| compound | symmetry | functional | remark | result |
|---|---|---|---|---|
| Ba5SSe4 | Immm | r2SCAN+D3(BJ)+SOC | - | hole mass (harmonic mean over directions) 0.531 m_e |
| orthorhombic BeCd2O3 | Imm2, No. 44 | DFT-PBEsol | doubtful | hole mass (harmonic mean over directions) 0.329 m_e |
| K3NaH2O2Cl2 | Pm | DFT (LDA) | - | hole mass (harmonic mean over directions) 2.342 m_e |
| rhombohedral CaMgSe2 | R-3m, No. 166 | DFT-PBEsol | - | hole mass (harmonic mean over directions) 0.385 m_e; shear modulus (Hill average) 36.07 GPa; Young's modulus (Hill average) 89.66 GPa; elastic constant C11 103.9 GPa; elastic constant C12 34.02 GPa |
| rhombohedral CsSnSb | R3m, No. 160 | DFT (r2SCAN) | - | hole mass (harmonic mean over directions) 0.262 m_e |
| trigonal CsLiCdS2 | P3m1, No. 156 | DFT (r2SCAN) | - | hole mass (harmonic mean over directions) 0.816 m_e |
| orthorhombic Rb2Au2HfS4 | C222, No. 21 | DFT (r2SCAN) | - | hole mass (harmonic mean over directions) 0.726 m_e |
| CaTlSbCl6 | P312 | DFT-PBEsol | - | hole mass (harmonic mean over directions) 1.450 m_e; shear modulus (Hill average) 5.52 GPa; Young's modulus (Hill average) 14.85 GPa; elastic constant C11 30.89 GPa; elastic constant C12 19.69 GPa; elastic constant C13 12.04 GPa |
| trigonal TlCdInI6 | P312, No. 149 | DFT (r2SCAN) | - | hole mass (harmonic mean over directions) 0.722 m_e; highest zone-centre vibration of the computed cell 138.2 cm⁻¹ |
| tetragonal K2LiScI6 | I4/m, No. 87 | DFT-PBEsol | doubtful | hole mass (harmonic mean over directions) 0.916 m_e |
| tetragonal YCuS2 | P-42_1m, No. 113 | optB88-vdW | - | hole mass (harmonic mean over directions) 0.984 m_e |
| orthorhombic ScBr2I | Cmcm, No. 63 | DFT-PBEsol | doubtful | hole mass (harmonic mean over directions) 0.519 m_e |